Simulation summary

We ran r2SCANh on ScO2 in C2/m and found that its ΔE_f is -3.17 eV per atom. We ran r2SCAN+rVV10 on SnCu2Tl2Te4 in Ibam and found that its ΔE_f is -0.19 eV per atom. When TiTaN in P3m1 is calculated with DFT-r2SCAN, the ΔE_f is -1.27 eV per atom. When SnBaF6 in R-3 is calculated with DFT-r2SCAN, the ΔE_f is -3.38 eV per atom. When W2HoLiO8 in C2/c is calculated with DFT-r2SCAN, the ΔE_f is -2.76 eV per atom. When Al4CoLu2Ge2 in I4/mmm is calculated with DFT-r2SCAN, the ΔE_f is -0.63 eV per atom. When Ba8Au5 in C2/m is calculated with DFT-r2SCAN, the ΔE_f is -0.62 eV per atom. We ran DFT-r2SCAN on ordered Mg0.2Zn0.8S in I-4 and found that its ΔE_f is -1.11 eV per atom. When RhNi3Zr4 in Pmm2 is calculated with DFT-r2SCAN, the ΔE_f is -0.55 eV per atom. We ran r2SCAN+D4 on BiLaOS2 in P4/nmm and found that its ΔE_f is -1.98 eV per atom. We ran DFT-r2SCAN on Ta6C3N in R3 and found that its ΔE_f is -0.76 eV per atom. When Ta3AlC in Cmcm is calculated with revTPSS, the ΔE_f is -0.49 eV per atom.